DFT results

Within r2SCAN+rVV10, a slab model of the orthorhombic Pca21 ZrO$_2$ (100) surface (free-standing, 6 cation layers) (polar axis c, 1×2 cell, bare, doped with 1 N for O and 1 F for O per 51 Å² cell, dopants in the outermost cation layer) (remark: not checked against measurements) is found to have an average number of cation neighbors of N of 4, a mean N bond distance of 2.180 Å, a ⟨q$_{Bader}$⟩ of N of -1.67 e, an average number of cation neighbors of F of 2, a mean F bond distance of 2.230 Å and a ⟨q$_{Bader}$⟩ of F of -0.81 e.